{"formula": "MgPd2Sb", "sg": "Fm-3m", "case": "Bi substituting for Sb, 1 in 8", "xc": "r2SCAN", "near-Fermi-level density of states (DOS, window half-width ≈ 0.4 eV) [states/eV per atom]": 0.303}